Simulation summary

At the r2SCAN+rVV10 level, the etch step (*N)2(*NH)Si(NH2) + HF(g) + NH3(g) → (*N)2(*NH)SiF + NH3(g) + NH3(g) (HF replacing NH2, with NH3 as the proton's relay) on β-Si3N4(0001) with 6.0 NH2 and 6.0 NH per nm² (1.50 nm² cell) (remark: not checked against measurements) shows a total co-adsorption energy of the two molecules in the initial state, negative for binding of -1.23 eV and a reaction energy from the separated reactants to the separated products of -1.04 eV.
According to scalar-relativistic MP2, an isolated pair of neutral Mg and La atoms (lowest electronic state found, relative to the separate atoms) (remark: not checked against measurements) has a pair interaction energy at an interatomic distance of 0.25 Å of 7194.0 eV, a pair interaction energy at an interatomic distance of 0.3 Å of 4785.7 eV, a pair interaction energy at an interatomic distance of 0.35 Å of 3289.3 eV, a pair interaction energy at an interatomic distance of 0.4 Å of 2307.6 eV, a pair interaction energy at an interatomic distance of 0.45 Å of 1664.9 eV and a pair interaction energy at an interatomic distance of 0.5 Å of 1238.0 eV.
According to DFT (PBEsol), a 2-atom Ni cluster on bare monoclinic HfO2(-111) (lowest form found, unreacted with the surface) (remark: the same calculation in r2SCAN+rVV10 missed its lab check) has a formation energy per atom with respect to bulk metal of 2.19 eV and an average energy per atom needed to remove all atoms of the cluster from the surface to vacuum as free atoms of 3.27 eV.
At the transition-state theory on HSE06-D3(BJ)//r2SCAN+rVV10 level, the reaction AsH3(g) → AsH2* + H* (dissociative adsorption; AsH2 goes to the Si atom and H to the Ge atom) at the two atoms of one dimer (bare Si and bare Ge) on clean Si₀.₇₅Ge₀.₂₅(001)-(2×1) surface, pseudomorphically strained to Si (−1.0% strain) (2.36 nm² cell) (remark: r2SCAN+rVV10 missed its lab check on barriers; one random arrangement of the alloy) shows a lg(k/s⁻¹), adsorbed state → TS, at 1000 °C of 9.6.
At the HSE06 (relaxed in HSE06) level, O-vacancy defect in a-InGaZnO₄ cooled at 3 K ps⁻¹ (168-atom sample no. 1) (remark: a learned potential made the glass; not checked against measurements; the highest saddle's energy is only estimated) shows a percolation threshold energy for long-range hopping above the most stable site, charge state +2 of 1.54 eV.
At the HSE06 + Boltzmann transport with a constant relaxation time level, NaSi₆ (space group Cmcm, no. 63) (r2SCAN structure, axes a < b < c) (remark: the same calculation in r2SCAN missed its lab check on Hall coefficients for a constant mean free path; so anisotropic that a polycrystal's value can lie far from the mean) shows a low-field ordinary Hall constant at 295 K for a field applied along the a direction (positive if hole-like) of -13.7 ×10⁻¹⁰ m³/C, a low-field Hall coefficient R_0 for H ∥ b at T = 295 K of -3.31 ×10⁻¹⁰ m³/C, an initial slope dρ_H/dB of the ordinary Hall resistivity at 295 K for B ∥ c (negative if electron-like) of -1.78 ×10⁻¹⁰ m³/C and an ordinary Hall coefficient R_0 in the weak-field limit at 295 K, averaged over directions (negative for electron-like carriers) of -6.27 ×10⁻¹⁰ m³/C.
At the PBEsol ΔSCF on r2SCAN geometries level, Be on Al's site in α-Al2O3 (space group R-3c) (charge -1, atom: O with 3 Al at 1.78 to 1.87 Å, 2.5 Å from the defect) (remark: such values missed their lab check) shows an O 1s core-level shift (CLS) referenced to the ideal bulk crystal of -1.24 eV.
According to RPBE//rev-vdW-DF2, CH₃NCH₂* dissociation to CH₃NCH* + H* at the (110) surface of tungsten has a reaction barrier measured from the adsorbed reactant of 0.29 eV and an E_TS − E(gas-phase reactant) of -1.49 eV.
At the DFT (r2SCAN) level, the bound C–vacancy pair, with the vacancy on the Ni site, in AlNi₃ (space group Pm3̄m, no. 221) (C next to 5 Ni) (remark: run without spin, though r2SCAN would give the crystal moments) shows a C LVM energy (lowest of 3 modes, fixed host) of 55 meV, an energy quantum of the second-highest of the three localised carbon vibrations with the host held fixed of 91 meV and a highest vibrational mode energy ħω of C (host atoms fixed) of 91 meV.
At the rev-vdW-DF2//r2SCAN+rVV10 level, RuCp2 adsorbed on dried amorphous SiO2, with strained, exposed Si and 1.4 free OH per nm² (coverage 0.69 per nm², intact) (remark: the same calculation in r2SCAN+rVV10 missed its lab check; one small patch, and a learned potential made the glass; the surface is metastable, as it has a lower form) shows an adsorption energy (negative if bound) of -0.70 eV.
According to HSE06 ΔSCF on r2SCAN+rVV10 geometries, a surface Si atom (bonded to Cl and 2 Si, and to C of the adsorbate; 1.8 Å below the adsorbate-free surface's top heavy atom) beside reacted butanal (inserted into a surface Si-Si bond) on (2×1)-reconstructed Si(100) surface with each dimer atom capped by one Cl (coverage 0.85 per nm²) (remark: other products may be lower) has an E_B(Si 2p3/2) (adsorbate-free surface E_vac = 0, calibrated to one experimental line) of 105.90 eV and a XPS chemical shift of Si 2p3/2 from the substrate component of 0.82 eV.
According to rev-vdW-DF2//r2SCAN+rVV10, the reaction aniline → NHPh* + H* (by N-H scission) on clean Ru(0001) (1.01 nm² cell) (remark: r2SCAN+rVV10 missed its lab check on barriers) has a transition-state energy relative to the adsorbed state of 0.91 eV and an apparent barrier (transition state vs. separated reactants) of -2.12 eV.
At the optB88-vdW//rev-vdW-DF2 level, CH₃CHC* dissociation to CH₂CHC* + H* at the (111) surface of nickel (remark: not checked against measurements) shows a ΔE of reaction with adsorbates at infinite separation of 0.22 eV.
At the DFT (r2SCAN) level, the Zn_Cu + O_i defect complex in Cu (space group Fm3̄m, no. 225) (108-site supercell, 1.98 Å apart, sharing no host neighbours, O beside 5 Cu) (remark: not checked against measurements) shows an E_b (positive if bound) of 0.073 eV.
At the DFT (LDA) level, HfO₂ (polar orthorhombic Pca2₁) doped with Y on 6.25% of the cation sublattice and charge-balanced by vacancies on 1.56% of O sites ((111) film at +3% biaxial strain, one quasi-random Hf30Y2O63 cell) (remark: not checked against measurements) shows an a of 5.251 angstrom, a unit-cell edge b of 5.059 angstrom and a unit-cell parameter c of 5.073 angstrom.
According to ωB97M-V//ωB97X-D3(BJ), an intermediate of the gas-phase ligand exchange ScCp2Cl + BH3 → ScHCp2 + BH2Cl (singlet, with both the old and the new bonds) (remark: not checked against measurements) has a ΔH_298 with respect to the isolated reactants of -108.9 kJ/mol.